Simulation summary

With HISS, we obtain for RhTa [Pmma] (remark: without LO-TO splitting) a maximum zone-center phonon frequency (no LO-TO splitting) of 203 1/cm.